{"formula": "Cl migration along the Σ5 (210)[001] symmetric tilt grain boundary in fcc Ir", "xc": "DFT-PBEsol", "remark": "the same calculation in r2SCAN missed its lab check", "substitutional Cl energy relative to the most stable Cl site there [eV]": 0.06, "relative stability of the Cl_Ir–V_Ir pair (energy above the most stable Cl state there) [eV]": 0.00, "energy difference between the Cl interstitial or interstitialcy and the most stable state of Cl there [eV]": 0.98}